Simulation summary

formula  symmetry  observed  method  E_form [eV/atom]
epsilon-TeI4  -  TeI4 (phase not stated): formation enthalpy = -41.1 kJ/mol (average from literature data)  HSE06  -0.12
NdScO3  Pnma  -  vdW-DF3-opt2  -3.73
hexagonal Mn5Si3  P63/mcm  formation enthalpy = -0.299 eV/atom (298 K)  MS2  -0.33
chalcopyrite CuAlS2  I-42d  -  MS2  -0.86